Simulation summary

According to r2SCAN, the (010) surface of PtIn (C2/m) has a vacuum work function of 4.60 eV.